Simulation summary

Within rev-vdW-DF2, the elementary step BH₃* → BH₂* + H* on B-covered Mo(321) with 16.2 preadsorbed B atoms per nm² (1.11 nm² cell) (remark: this method missed its lab check on clean surfaces' barriers; the barrier may be too high, as the path starts above the reactants' lowest state; the surface itself rearranges; the layer rearranges into a higher form than its reference, and a lower one may exist; the search may have missed a lower arrangement of the layer) is found to have a forward barrier Ea,fwd, referenced to the adsorbed reactant of 0.65 eV, a reverse activation energy relative to the separately adsorbed products of 0.74 eV, an ETS relative to the gas-phase reactant of -2.10 eV and a ΔEa,app (covered − clean), with gas-phase reference states of 0.75 eV. Within PBE0-D3(BJ)//ωB97X-D3(BJ), the reactant complex of the gas-phase ligand exchange NbCp(CO)4 + AlCl3 → NbCl(CO)4 + AlCpCl2 (singlet) (remark: not checked against measurements) is found to have a relative enthalpy at 298 K (vs. separated reactants) of -72.9 kJ mol⁻¹. the reaction RhCp(CO)2* + O* → Rh(CO)2* + cyclo[CH(O)CHCHCHCH]* on Rh(100) was studied in harmonic transition-state theory on optB88-vdW//rev-vdW-DF2 (remark: the same calculation in rev-vdW-DF2 missed its lab check on barriers; the path's real top is probably higher; only an estimate, as no saddle converged), where its log10(k_rev/s⁻¹) at 300 °C, per site at unit coverages equals 2.8. Within HSE06 (partly with r²SCAN force constants) + T-matrix, interstitial Na (Naᵢ) in diamond (C) (charge +1) (remark: not checked against measurements; from a small supercell, whose images affect the defect strongly) is found to have a lowest resonant phonon-scattering frequency, sharp or broad, from the scattering phase shifts of 12 THz.